DFT results

Mo (110), bare, reaction SiH3(NiPr2) → SiH2(NiPr2)* + H* (SiH3(NiPr2) = (diisopropylamino)silane) at a full inhibitor layer of butanethiol (bound by BuSH → C4H9S* + ½ H2; 5.9 per nm²), less one molecule per cell,, surface cell area 1.54 nm², p = 10 Pa by transition-state theory on optB88-vdW//r2SCAN+rVV10 (remark: not checked against measurements; from a constrained structure, not a true saddle; other bonds change too; the top may be a constrained point on the way into the layer; with estimated vibrations) → log10(net TOF / s⁻¹) at 150 °C, without competing reactions -10.1, log10(net TOF / s⁻¹) at 250 °C, without competing reactions -8.4, log10(net TOF / s⁻¹) at 350 °C, without competing reactions -7.3